DFT results

r²SCAN predicts that decohesion at a (100) layer of beryllium atoms substituting for molybdenum in cubic Mo (space group Im-3m, no. 229) (Γ_Be = 2.52 nm⁻² (1 per 4 primitive 2D cells), cell charge q = 0, cleaved between atomic planes spaced by 1.58 Å) (remark: not checked against measurements; r2SCAN probably overstates the clean faces' magnetism) has a Griffith work of fracture after relaxation (both fracture surfaces together) of 6.19 J m-2.
r2SCAN+rVV10 on r2SCAN geometries predicts that cleavage along the (110) plane of cubic ZrN (zirconium nitride) (space group Fm-3m, no. 225) (stepped cut, 4.59 × 6.49 Å cell) (remark: not checked against measurements; r2SCAN probably overstates the clean faces' magnetism) has a relaxed cleavage energy (sum over both faces, most stable structure found in r2SCAN) of 5.11 J m-2.